Relaxed structures from a DFT study of these cases:
- an O vacancy with added 2 H near the interface of Al2O3 on Al0.25Ga0.75N(0001)
- an O vacancy near the interface of Al2O3 on Al0.25Ga0.75N(0001)

They can include metastable forms and reference structures, such as a clean host or a free molecule. Learned potentials proposed many of the starting structures, and made any amorphous part.

A periodic cell (Al71Ga56H6N75O78, charge +2), relaxed in r2SCAN:
286
Lattice="11.4785 0 0 -0.4415 11.47 0 -0.3357 -0.4538 23.5157" pbc="T T T"
N 3.487 0.888 0.019
N 5.575 3.181 0.033
N 2.524 4.003 0.132
N 10.945 4.795 0.132
N 7.838 5.494 0.062
N 0.799 10.092 0.069
N 0.351 1.683 0.204
N 8.717 2.397 0.155
N 4.706 6.292 0.206
N 6.911 8.589 0.183
N 6.531 0.162 0.317
N 1.728 7.081 0.281
N 10.035 7.842 0.324
N 3.938 9.325 0.254
N 9.111 10.918 0.341
Al 5.172 1.459 0.731
Ga 2.176 2.18 0.733
Ga 7.345 3.72 0.695
Ga 10.469 3.002 0.761
Ga 4.319 4.464 0.776
Ga 1.217 5.256 0.821
Ga 9.562 6.001 0.82
Ga 6.535 6.761 0.788
Ga 2.561 10.625 0.77
Ga 10.953 11.34 0.819
Al 8.277 0.718 0.889
Al 3.478 7.571 0.855
Ga 0.348 8.352 0.859
Ga 8.66 9.088 0.906
Al 5.658 9.835 0.863
N 5.168 1.393 2.675
N 2.149 2.168 2.705
N 10.509 2.968 2.712
N 7.393 3.726 2.692
N 4.313 4.489 2.732
N 6.518 6.797 2.741
N 3.393 7.558 2.741
N 5.655 9.89 2.749
N 2.549 10.667 2.728
N 8.235 0.681 2.767
N 1.235 5.303 2.769
N 9.605 6.013 2.771
N 0.387 8.304 2.799
N 8.718 9.088 2.822
N 10.944 11.37 2.759
Al 6.497 0.181 3.343
Al 3.44 0.931 3.339
Ga 5.634 3.191 3.324
Ga 2.545 3.974 3.347
Ga 0.361 1.698 3.356
Ga 8.729 2.474 3.357
Ga 10.944 4.745 3.382
Ga 7.825 5.501 3.364
Ga 4.748 6.282 3.358
Al 1.678 7.044 3.381
Ga 10.062 7.806 3.388
Ga 6.945 8.578 3.41
Ga 3.866 9.362 3.354
Ga 0.805 10.113 3.399
Ga 9.157 10.889 3.396
N 6.519 0.173 5.248
N 3.406 0.893 5.258
N 0.312 1.721 5.316
N 8.782 2.474 5.319
N 5.644 3.21 5.287
N 2.545 3.975 5.303
N 10.927 4.705 5.346
N 7.808 5.543 5.322
N 4.796 6.313 5.32
N 1.667 7.034 5.282
N 10.031 7.837 5.345
N 3.842 9.383 5.31
N 0.826 10.123 5.347
N 6.987 8.559 5.366
N 9.169 10.834 5.354
Ga 8.282 0.679 5.921
Ga 5.176 1.425 5.901
Ga 2.099 2.189 5.937
Al 10.504 2.956 5.942
Ga 7.414 3.73 5.914
Ga 4.321 4.505 5.889
Ga 1.223 5.252 5.945
Ga 9.605 6.022 5.917
Al 6.53 6.806 5.914
Ga 3.431 7.578 5.917
Ga 0.347 8.324 5.93
Al 8.729 9.083 5.936
Ga 5.635 9.864 5.921
Al 2.552 10.629 5.922
Ga 11.389 -0.084 5.951
N 4.279 4.495 7.84
N 6.539 6.809 7.814
N 8.745 9.094 7.848
N 2.572 10.602 7.827
N -0.055 -0.052 7.916
N 8.285 0.707 7.888
N 5.167 1.438 7.86
N 2.065 2.226 7.922
N 10.503 2.905 7.86
N 7.442 3.697 7.877
N 1.258 5.223 7.933
N 9.62 6.006 7.87
N 3.441 7.62 7.882
N 0.352 8.31 7.887
N 5.594 9.869 7.884
Ga 5.633 3.228 8.429
Ga 4.766 6.295 8.412
Ga 6.509 0.188 8.503
Ga 3.398 0.918 8.496
Al 0.338 1.689 8.523
Al 8.755 2.448 8.454
Al 2.581 3.966 8.469
Ga 10.917 4.715 8.492
Ga 7.842 5.517 8.456
Ga 1.685 7.049 8.494
Ga 10.062 7.788 8.487
Ga 6.959 8.612 8.462
Al 3.861 9.378 8.469
Ga 0.81 10.093 8.515
Ga 9.197 10.891 8.481
N 8.787 2.469 10.346
N 5.611 3.259 10.379
N 2.669 3.978 10.389
N 7.815 5.529 10.424
N 4.789 6.28 10.351
N 10.067 7.753 10.448
N 6.934 8.683 10.447
N 3.861 9.415 10.377
N 9.218 10.893 10.436
N 6.471 0.196 10.485
N 3.371 0.883 10.475
N 0.313 1.688 10.481
N 10.891 4.698 10.484
N 1.708 7.028 10.486
N 0.847 10.042 10.489
Ga 7.41 3.7 10.902
Ga 1.253 5.197 10.878
Ga 3.505 7.6 10.948
Ga 5.123 1.501 11.008
Ga 2.094 2.225 11.043
Al 10.47 2.929 11.03
Al 4.398 4.553 10.97
Ga 6.522 6.851 10.973
Ga 8.772 9.118 10.96
Al 5.582 9.915 11.019
Ga -0.051 -0.167 11.143
Ga 8.291 0.69 11.056
Ga 9.55 6 11.125
Ga 0.349 8.255 11.113
Al 2.546 10.596 11.093
H 8.35 0.737 12.595
H 6.691 7.161 12.623
O 4.793 4.759 12.744
O 1.229 4.996 12.722
O 7.34 3.357 12.751
O 3.946 7.462 12.767
O 9.119 8.997 12.793
O 5.293 9.895 12.776
O 4.727 1.986 12.855
O 10.424 2.979 12.867
O 2.569 10.767 12.891
O 1.876 2.413 12.98
O 8.948 6.105 13.005
O 0.238 7.881 13.044
O -0.23 10.776 12.964
Al 5.694 3.327 13.598
Al 0.543 3.56 13.649
Al 8.329 7.69 13.582
Al 8.78 2.812 13.708
Al 3.978 5.991 13.785
Al 0.863 6.38 13.767
Al 5.156 8.384 13.787
Al 10.663 9.269 13.892
Al 4.098 10.813 13.875
Al 3.314 2.183 13.984
Al 1.16 11.181 14.15
O 8.713 1.275 14.64
O -0.342 5.318 14.553
O 6.973 8.513 14.61
H 6.764 5.677 14.666
O 2.425 6.212 14.663
O 5.581 0.387 14.84
O 4.133 3.576 14.824
Al 9.4 5.661 14.754
O 5.177 6.783 14.825
O 3.159 0.659 14.949
O 4.169 9.352 14.936
O 8.963 3.948 15.015
O 9.567 7.554 14.976
O 0.476 0.81 15.051
O 6.656 2.88 15.083
O 0.738 9.668 15.086
O 9.496 10.185 15.073
Al 10.206 0.442 15.246
Al 7.079 1.052 15.441
O 0.884 3.353 15.39
O 7.385 5.813 15.406
Al 8.026 9.536 15.781
Al 6.467 7.336 16.042
Al 7.498 3.987 16.235
Al -0.11 4.705 16.31
Al 4.567 0.776 16.381
Al 2.298 6.366 16.443
O 7.268 10.959 16.398
Al 0.579 1.922 16.554
Al 4.339 3.882 16.581
Al 3.947 9.078 16.648
O 9.634 5.658 16.72
O 2.452 8.115 16.733
O 10.34 1.256 16.773
O 0.656 6.166 16.831
Al 0.939 9.145 16.754
Al 9.644 7.439 16.919
O 7.933 8.116 16.884
O 6.216 1.344 17.048
O 3.84 2.274 17.115
O 5.946 4.428 17.213
O 5.252 7.956 17.206
O 3.247 5.132 17.259
O 10.747 8.804 17.259
O 3.954 10.713 17.334
O -0.205 3.395 17.531
O 8.505 3.651 17.673
Al 7.196 0.259 17.942
O 1.537 1.323 17.976
Al 9.648 2.35 17.957
O 1.531 9.823 18.334
O 8.519 1.085 18.643
Al 9.066 5.221 18.561
Al 3.268 2.241 18.806
O 9.7 7.066 18.784
Al 5.042 7.591 18.963
Al 10.283 9.248 18.955
Al 1.527 -0.069 19.106
Al 5.877 4.549 19.077
O 5.91 10.706 19.101
O 2.099 3.6 19.179
O 3.717 8.756 19.206
O 8.672 9.999 19.169
O -0.633 10.94 19.18
Al 0.281 3.378 19.342
Al 2.916 5.222 19.257
O 4.634 5.92 19.269
O 1.677 6.562 19.315
Al 4.096 10.599 19.261
O 10.646 4.842 19.435
O 3.392 0.539 19.482
O 10.582 2.058 19.486
O 4.773 3.193 19.511
Al 1.917 8.373 19.5
Al 9.856 0.398 19.593
O 7.525 5.111 19.556
Al -0.201 6.563 19.667
Al 7.112 9.599 19.738
O 6.492 8.009 19.781
O 0.089 8.406 19.901
O 1.574 -0.341 21.018
O 6.708 2.003 21.203
O 0.544 3.554 21.212
O 3.033 5.045 21.167
O 3.971 10.524 21.191
O 9.281 0.518 21.297
O 2.026 8.591 21.317
O 3.393 2.215 21.429
Al 5.217 2.849 21.434
O 5.781 4.686 21.391
O 10.789 6.275 21.428
O 8.934 3.765 21.465
Al 7.585 5.043 21.523
O 7.24 9.662 21.498
Al 3.168 0.386 21.566
O 8.009 6.841 21.589
O 4.802 7.56 21.564
O 10.024 9.197 21.61
Al 0.464 9.53 21.647
Al 8.32 2.038 21.78
Al 2.23 3.564 21.775
Al 10.585 4.461 21.753
Al 6.613 7.985 21.764
Al 4.455 5.813 21.863
Al 3.644 8.917 21.914
Al 9.62 7.456 22.016
Al 8.745 10.389 22.046
H 0.01 1.204 22.697
H 6.226 -0.309 22.807
H 1.358 6.644 22.776

A periodic cell (Al71Ga56H6N75O78, charge +2), relaxed in r2SCAN:
286
Lattice="11.4785 0 0 -0.4415 11.47 0 -0.3357 -0.4538 23.5157" pbc="T T T"
N 3.49 0.886 0.018
N 5.574 3.18 0.037
N 2.522 4.003 0.133
N 10.945 4.795 0.123
N 7.836 5.496 0.061
N 0.801 10.089 0.056
N 0.354 1.681 0.202
N 8.718 2.398 0.152
N 4.707 6.295 0.2
N 6.912 8.591 0.181
N 6.533 0.162 0.319
N 1.73 7.081 0.281
N 10.035 7.843 0.323
N 3.941 9.328 0.254
N 9.111 10.919 0.333
Al 5.174 1.459 0.733
Ga 2.178 2.179 0.733
Ga 7.346 3.72 0.694
Ga 10.471 3.003 0.756
Ga 4.32 4.465 0.773
Ga 1.215 5.256 0.819
Ga 9.563 6 0.815
Ga 6.535 6.762 0.786
Ga 2.56 10.625 0.768
Ga 10.954 11.337 0.812
Al 8.28 0.718 0.887
Al 3.48 7.572 0.854
Ga 0.349 8.352 0.855
Ga 8.661 9.089 0.904
Al 5.661 9.835 0.865
N 5.171 1.388 2.678
N 2.154 2.164 2.707
N 10.514 2.965 2.71
N 7.396 3.722 2.693
N 4.316 4.487 2.732
N 6.521 6.794 2.741
N 3.397 7.555 2.741
N 2.552 10.662 2.728
N 8.239 0.677 2.767
N 1.238 5.3 2.769
N 9.609 6.01 2.769
N 0.391 8.301 2.797
N 8.721 9.084 2.821
N 5.658 9.886 2.751
N 10.948 11.364 2.755
Al 6.502 0.176 3.346
Al 3.444 0.926 3.341
Ga 5.638 3.187 3.324
Ga 2.548 3.971 3.347
Ga 0.365 1.692 3.354
Ga 8.734 2.469 3.356
Ga 10.948 4.742 3.382
Ga 7.83 5.498 3.362
Ga 4.752 6.279 3.358
Al 1.681 7.041 3.381
Ga 10.067 7.802 3.387
Ga 6.949 8.575 3.412
Ga 3.87 9.359 3.356
Ga 0.809 10.108 3.4
Ga 9.162 10.884 3.396
N 6.525 0.162 5.252
N 3.412 0.884 5.263
N 0.32 1.713 5.317
N 8.79 2.465 5.321
N 5.65 3.201 5.29
N 2.551 3.968 5.306
N 10.934 4.698 5.347
N 7.816 5.536 5.322
N 4.801 6.306 5.322
N 1.671 7.028 5.283
N 10.038 7.83 5.346
N 3.849 9.377 5.314
N 6.992 8.553 5.369
N 0.834 10.116 5.352
N 9.176 10.826 5.356
Ga 8.288 0.668 5.923
Ga 5.183 1.414 5.903
Ga 2.107 2.181 5.94
Al 10.513 2.95 5.942
Ga 7.423 3.723 5.912
Ga 4.327 4.497 5.891
Ga 1.229 5.246 5.948
Ga 9.613 6.014 5.92
Al 6.537 6.798 5.912
Ga 3.435 7.572 5.919
Ga 0.353 8.317 5.937
Al 8.736 9.074 5.937
Ga 5.64 9.854 5.931
Al 2.56 10.62 5.931
Ga -0.082 -0.092 5.953
N 4.288 4.483 7.845
N 6.548 6.797 7.811
N 8.754 9.08 7.849
N 2.584 10.59 7.842
N -0.045 -0.064 7.919
N 8.291 0.69 7.892
N 5.176 1.421 7.865
N 2.078 2.215 7.928
N 10.517 2.897 7.861
N 7.455 3.686 7.876
N 1.267 5.215 7.938
N 9.631 5.996 7.876
N 3.445 7.61 7.883
N 0.36 8.301 7.897
N 5.599 9.853 7.902
Al 8.769 2.432 8.446
Ga 5.646 3.212 8.421
Ga 4.773 6.29 8.407
Ga 6.516 0.174 8.517
Ga 3.409 0.907 8.509
Al 0.349 1.678 8.523
Al 2.587 3.957 8.473
Ga 10.929 4.708 8.502
Ga 7.852 5.509 8.455
Ga 1.694 7.04 8.508
Ga 10.071 7.778 8.498
Ga 6.971 8.593 8.465
Al 3.864 9.358 8.491
Ga 0.82 10.083 8.526
Ga 9.207 10.875 8.483
N 8.809 2.445 10.335
N 4.795 6.271 10.34
N 5.635 3.234 10.368
N 2.678 3.971 10.395
N 7.824 5.516 10.424
N 6.949 8.654 10.449
N 3.863 9.381 10.411
N 9.229 10.87 10.437
N 6.475 0.174 10.512
N 3.382 0.872 10.498
N 0.326 1.674 10.477
N 10.906 4.69 10.503
N 1.715 7.019 10.503
N 10.077 7.742 10.461
N 0.862 10.035 10.503
Ga 7.438 3.681 10.876
Al 4.423 4.537 10.934
Ga 1.266 5.192 10.904
Ga 5.13 1.495 11.033
Ga 2.099 2.22 11.049
Al 10.487 2.915 11.025
Ga 6.523 6.826 10.984
Ga 3.513 7.558 11.005
Ga 8.778 9.1 10.977
Al 5.598 9.877 11.013
Ga -0.043 -0.176 11.145
Ga 8.309 0.671 11.057
Ga 9.554 5.992 11.147
Ga 0.357 8.25 11.126
Al 2.558 10.585 11.121
H 8.402 0.705 12.593
H 6.585 7.144 12.644
O 7.401 3.316 12.721
O 4.863 4.745 12.684
O 1.285 5.026 12.765
O 3.935 7.293 12.838
O 9.086 8.984 12.817
O 5.314 9.781 12.773
O 4.725 2.06 12.883
O 10.446 2.969 12.859
O 2.606 10.768 12.933
O 1.863 2.44 12.975
O 8.93 6.096 13.002
O -0.22 10.781 12.966
O 0.228 7.902 13.059
Al 5.779 3.381 13.521
Al 8.333 7.653 13.62
Al 8.822 2.797 13.698
Al 0.529 3.585 13.666
Al 3.839 5.713 13.817
Al 0.809 6.399 13.805
Al 5.166 8.263 13.766
Al 10.652 9.284 13.903
Al 4.153 10.692 13.858
Al 3.301 2.272 13.989
Al 1.594 -0.228 14.171
O -0.405 5.315 14.543
O 8.658 1.272 14.634
O 6.937 8.406 14.644
O 2.354 6.242 14.729
O 5.53 0.356 14.806
O 3.96 3.843 14.774
Al 9.287 5.631 14.808
O 4.209 9.249 14.943
O 0.416 0.846 15.035
O 3.086 0.79 14.992
O 8.968 3.889 15.03
O 5.043 6.604 14.97
O 9.589 7.561 14.99
O 6.541 2.916 15.078
O 0.75 9.724 15.103
O 9.472 10.195 15.072
Al 10.157 0.454 15.257
Al 7.014 1.076 15.414
O 0.87 3.383 15.403
O 7.475 5.799 15.475
H 4.499 6.821 15.741
Al 8.009 9.535 15.787
Al 6.661 7.221 16.098
Al 7.438 4.089 16.178
Al 4.501 0.8 16.343
Al -0.169 4.72 16.311
O 7.221 10.956 16.369
Al 0.545 1.943 16.549
Al 2.195 6.399 16.497
Al 4.294 3.961 16.559
Al 3.972 9.075 16.679
O 10.305 1.266 16.781
O 9.665 5.646 16.764
O 2.448 8.138 16.75
Al 0.953 9.208 16.768
O 0.564 6.207 16.857
Al 9.714 7.438 16.916
O 8.001 8.157 16.922
O 6.159 1.338 17.016
O 3.82 2.343 17.068
O 5.887 4.475 17.214
O 5.282 7.867 17.154
O 3.216 5.207 17.273
O 10.776 8.834 17.268
O 3.931 10.727 17.297
O -0.238 3.405 17.529
O 8.441 3.671 17.65
Al 7.158 0.268 17.91
Al 9.587 2.373 17.943
O 1.523 1.343 17.966
O 1.549 9.858 18.351
Al 9.048 5.221 18.545
O 8.476 1.089 18.627
Al 3.258 2.266 18.772
O 9.717 7.104 18.795
Al 5.057 7.574 18.946
Al 10.27 9.247 18.963
Al 1.512 -0.043 19.112
Al 5.867 4.545 19.064
O 3.737 8.758 19.132
O 5.888 10.705 19.073
O 2.084 3.619 19.161
O 8.663 10.02 19.173
Al 4.076 10.615 19.239
O -0.643 10.951 19.18
Al 0.256 3.38 19.33
Al 2.904 5.237 19.272
O 4.626 5.92 19.293
O 1.673 6.581 19.305
O 10.627 4.852 19.448
O 3.39 0.567 19.458
O 10.537 2.074 19.471
O 4.762 3.193 19.506
Al 1.925 8.39 19.489
Al 9.829 0.403 19.569
O 7.51 5.125 19.555
Al -0.205 6.577 19.669
Al 7.1 9.617 19.729
O 6.497 8.018 19.761
O 0.101 8.431 19.913
O 1.575 -0.328 21.015
O 6.7 2.004 21.203
O 0.537 3.547 21.202
O 3.017 5.052 21.172
O 3.961 10.528 21.165
O 9.269 0.524 21.285
O 2.048 8.602 21.3
O 3.389 2.221 21.436
Al 5.21 2.851 21.432
O 5.773 4.683 21.398
O 10.796 6.286 21.431
O 8.925 3.771 21.463
Al 7.577 5.046 21.518
O 7.225 9.673 21.491
Al 3.167 0.395 21.565
O 8.005 6.845 21.587
O 4.804 7.57 21.554
O 10.013 9.199 21.602
Al 0.466 9.529 21.627
Al 10.58 4.465 21.736
Al 8.315 2.041 21.774
Al 2.221 3.564 21.776
Al 6.614 7.991 21.759
Al 4.451 5.819 21.854
Al 3.653 8.928 21.918
Al 9.617 7.46 22.014
Al 8.738 10.394 22.034
H 0.014 1.203 22.696
H 6.231 -0.307 22.809
H 1.359 6.641 22.775

A periodic cell (Al71Ga56H6N75O78, charge +2), relaxed in r2SCAN:
286
Lattice="11.4785 0 0 -0.4415 11.47 0 -0.3357 -0.4538 23.5157" pbc="T T T"
N 3.488 0.886 0.017
N 5.573 3.179 0.034
N 2.525 4.002 0.142
N 10.95 4.793 0.122
N 7.839 5.493 0.063
N 0.801 10.089 0.064
N 0.354 1.68 0.204
N 8.719 2.397 0.153
N 4.708 6.291 0.216
N 6.912 8.588 0.187
N 6.532 0.16 0.32
N 1.731 7.08 0.285
N 10.037 7.841 0.326
N 3.94 9.324 0.26
N 9.112 10.917 0.337
Al 5.173 1.457 0.732
Ga 2.177 2.176 0.737
Ga 7.346 3.718 0.694
Ga 10.472 3.002 0.757
Ga 4.322 4.462 0.783
Ga 1.215 5.256 0.825
Ga 9.566 5.998 0.817
Ga 6.539 6.76 0.793
Ga 2.561 10.624 0.77
Ga 10.955 11.336 0.816
Al 8.28 0.716 0.887
Al 3.479 7.571 0.862
Ga 0.35 8.351 0.86
Ga 8.662 9.087 0.907
Al 5.661 9.833 0.868
N 5.168 1.39 2.677
N 2.15 2.165 2.709
N 10.511 2.966 2.71
N 7.393 3.724 2.692
N 4.313 4.487 2.738
N 6.518 6.794 2.746
N 3.394 7.555 2.747
N 2.549 10.664 2.73
N 8.236 0.678 2.766
N 1.235 5.301 2.773
N 9.607 6.01 2.771
N 0.388 8.301 2.801
N 8.718 9.084 2.823
N 5.655 9.887 2.754
N 10.945 11.365 2.758
Al 6.498 0.178 3.345
Al 3.44 0.927 3.341
Ga 5.635 3.188 3.326
Ga 0.361 1.694 3.356
Ga 8.731 2.471 3.354
Ga 2.545 3.972 3.351
Ga 10.945 4.742 3.385
Ga 7.827 5.498 3.365
Ga 4.749 6.28 3.364
Al 1.678 7.042 3.386
Ga 10.063 7.803 3.39
Ga 6.947 8.575 3.414
Ga 3.867 9.36 3.358
Ga 0.805 10.109 3.403
Ga 9.158 10.885 3.396
N 6.518 0.168 5.25
N 3.404 0.888 5.261
N 0.312 1.715 5.316
N 8.783 2.471 5.316
N 5.644 3.208 5.288
N 2.545 3.972 5.309
N 10.929 4.701 5.349
N 7.809 5.54 5.324
N 4.796 6.309 5.327
N 1.667 7.031 5.288
N 10.032 7.833 5.348
N 3.842 9.379 5.315
N 6.986 8.555 5.371
N 0.826 10.117 5.353
N 9.168 10.828 5.354
Ga 8.284 0.675 5.918
Ga 5.175 1.422 5.899
Ga 2.098 2.184 5.939
Al 10.505 2.952 5.943
Ga 7.416 3.725 5.913
Ga 4.321 4.501 5.894
Ga 9.606 6.018 5.92
Al 6.53 6.801 5.92
Ga 3.43 7.575 5.924
Ga 0.347 8.318 5.94
Al 8.728 9.078 5.94
Ga 5.634 9.86 5.925
Al 2.552 10.624 5.928
Ga 11.387 -0.089 5.952
Ga 1.224 5.25 5.952
N 4.278 4.491 7.847
N 6.537 6.803 7.822
N 2.571 10.595 7.836
N -0.06 -0.06 7.916
N 8.288 0.701 7.883
N 5.162 1.436 7.856
N 2.063 2.219 7.925
N 10.503 2.899 7.859
N 7.443 3.691 7.875
N 1.26 5.223 7.943
N 9.621 6.001 7.871
N 3.441 7.615 7.892
N 0.353 8.3 7.9
N 8.74 9.085 7.851
N 5.59 9.865 7.891
Ga 5.635 3.223 8.429
Ga 4.765 6.29 8.419
Ga 6.51 0.191 8.492
Ga 3.398 0.914 8.499
Al 0.334 1.68 8.525
Al 8.755 2.441 8.453
Al 2.578 3.959 8.472
Ga 10.916 4.71 8.494
Ga 7.845 5.509 8.457
Ga 1.691 7.046 8.515
Ga 10.058 7.782 8.498
Ga 6.953 8.607 8.47
Al 3.858 9.37 8.478
Ga 0.805 10.088 8.519
Ga 9.192 10.881 8.484
N 8.788 2.459 10.344
N 5.614 3.253 10.377
N 2.664 3.967 10.391
N 7.822 5.517 10.42
N 4.789 6.273 10.365
N 3.857 9.405 10.399
N 9.205 10.874 10.437
N 6.472 0.209 10.462
N 3.372 0.876 10.479
N 0.307 1.672 10.481
N 10.894 4.688 10.479
N 1.729 7.026 10.529
N 10.06 7.747 10.456
N 6.912 8.679 10.461
N 0.839 10.037 10.489
Ga 7.414 3.691 10.909
Ga 1.251 5.185 10.884
Ga 5.125 1.501 11.013
Ga 2.086 2.213 11.043
Al 10.469 2.919 11.03
Al 4.395 4.537 10.96
Ga 6.534 6.835 10.974
Ga 3.536 7.595 10.985
Ga 8.754 9.104 10.981
Al 5.578 9.946 11.001
Ga -0.07 -0.184 11.147
Ga 8.289 0.683 11.057
Ga 9.557 5.986 11.141
Ga 0.341 8.255 11.121
Al 2.532 10.592 11.094
H 8.335 0.697 12.594
H 6.74 7.092 12.623
O 4.77 4.742 12.73
O 1.194 4.978 12.725
O 7.341 3.335 12.751
O 4.152 7.45 12.848
O 9.015 8.944 12.818
O 5.269 10.041 12.762
O 4.731 1.974 12.863
O 10.42 2.958 12.861
O 2.518 10.748 12.888
O 1.864 2.404 12.975
O 8.99 6.052 12.999
O 0.194 7.875 13.032
O -0.297 10.73 12.965
Al 5.703 3.343 13.611
Al 8.265 7.579 13.576
Al 8.782 2.815 13.719
Al 0.523 3.543 13.653
Al 0.793 6.369 13.75
Al 3.948 5.934 13.778
Al 5.196 8.584 13.75
Al 10.575 9.208 13.914
Al 4.021 10.914 13.909
Al 3.302 2.178 13.976
Al 1.098 11.143 14.131
O 8.69 1.267 14.631
O -0.378 5.33 14.575
O 2.384 6.259 14.605
O 6.853 8.415 14.618
O 4.109 3.567 14.807
Al 9.326 5.642 14.808
O 5.573 0.416 14.872
O 3.162 0.63 14.92
O 4.173 9.382 14.937
O 0.457 0.799 15.046
O 9.016 3.902 15.046
O 9.563 7.583 14.961
O 6.647 2.907 15.1
O 0.706 9.647 15.084
O 9.445 10.187 15.071
Al 10.18 0.441 15.244
O 5.016 6.44 15.155
O 0.878 3.351 15.389
Al 7.069 1.099 15.46
O 7.507 5.823 15.455
Al 7.982 9.537 15.777
H 4.553 6.238 15.993
Al 6.591 7.206 16.071
Al 7.492 4.106 16.182
Al -0.135 4.714 16.312
Al 4.582 0.782 16.409
Al 2.258 6.39 16.397
O 7.23 10.96 16.395
Al 0.558 1.926 16.554
Al 4.356 3.864 16.557
O 2.467 8.127 16.709
Al 3.98 9.075 16.66
O 10.322 1.263 16.769
O 9.702 5.67 16.767
Al 0.948 9.158 16.753
O 0.662 6.154 16.858
Al 9.66 7.453 16.913
O 7.96 8.149 16.889
O 6.208 1.36 17.079
O 3.825 2.276 17.11
O 3.318 5.21 17.137
O 5.93 4.443 17.22
O 5.294 7.918 17.178
O 10.766 8.808 17.265
O 3.967 10.711 17.338
O -0.216 3.397 17.526
O 8.484 3.683 17.658
Al 7.191 0.26 17.948
Al 9.62 2.373 17.944
O 1.526 1.337 17.984
O 1.546 9.831 18.331
O 8.512 1.093 18.64
Al 9.066 5.227 18.553
Al 3.266 2.253 18.808
O 9.703 7.105 18.804
Al 5.058 7.581 18.946
Al 10.274 9.237 18.96
Al 1.522 -0.066 19.105
O 2.108 3.642 19.124
Al 5.882 4.54 19.064
O 5.91 10.705 19.109
O 3.733 8.751 19.174
O 8.669 10.009 19.171
O -0.635 10.938 19.176
Al 0.281 3.386 19.321
Al 2.913 5.249 19.295
O 4.626 5.916 19.262
O 1.683 6.577 19.32
Al 4.098 10.601 19.263
O 10.646 4.854 19.443
O 3.394 0.545 19.477
O 10.57 2.073 19.476
O 4.775 3.19 19.515
Al 1.928 8.384 19.498
Al 9.857 0.408 19.581
O 7.521 5.121 19.561
Al -0.201 6.578 19.67
Al 7.114 9.598 19.74
O 6.495 8.006 19.779
O 0.103 8.423 19.911
O 1.575 -0.341 21.015
O 6.709 2.005 21.206
O 0.559 3.558 21.193
O 3.032 5.047 21.18
O 3.969 10.522 21.186
O 9.284 0.522 21.292
O 2.042 8.595 21.314
O 3.384 2.219 21.424
Al 5.218 2.852 21.433
O 5.778 4.686 21.399
O 10.799 6.283 21.432
O 8.936 3.768 21.463
Al 7.585 5.043 21.518
O 7.239 9.661 21.5
Al 3.166 0.387 21.563
O 8.011 6.841 21.594
O 4.805 7.559 21.567
O 10.022 9.196 21.608
Al 0.467 9.524 21.637
Al 10.591 4.463 21.734
Al 8.324 2.039 21.776
Al 2.23 3.564 21.793
Al 6.616 7.983 21.766
Al 4.46 5.813 21.877
Al 3.652 8.918 21.922
Al 9.621 7.456 22.017
Al 8.747 10.392 22.04
H 0.014 1.199 22.697
H 6.228 -0.312 22.81
H 1.36 6.643 22.78
